* bare Co(0001) slab, C atom (bonded to H and 2 C, and to Co of the surface; one of 2 alike) of intact adsorbed Mo(C6H6)2, 1.19 nm⁻² coverage: PBEsol ΔSCF on r2SCAN+rVV10 geometries (remark: not checked against measurements; partly dissociated, with a bond stretched by over 18%) core-level C 1s binding-energy shift (relative to C bonded to H, 2 C and Mo in gaseous Mo(C6H6)2, after adding the adsorbate-free surface's work function) -1.07 eV
* H loss from SiH2Cl2* to give SiHCl2* and H* on the Si-terminated (110) facet of Mo3Si already carrying 14.8 F adatoms per nm², slab area 1.35 × 10⁻¹⁴ cm² per cell: r2SCAN+rVV10//rev-vdW-DF2 (remark: the same calculation in rev-vdW-DF2 missed its lab check on clean surfaces' barriers; the layer has a lower arrangement that the search missed; the surface itself rearranges; counts from the reactant's rearranged layer; may include a further rebuilding of the surface) E_TS relative to the gas-phase reactant 1.00 eV